Calculated properties

Within PBEsol+DMFT, TiSn3SSe7 [P3m1] is found to have a theoretical bandgap of 0.00 eV. Within HSE, RbTaO3 [Pm-3m] (on the lattice of KTaO3) is found to have a theoretical bandgap of 3.49 eV.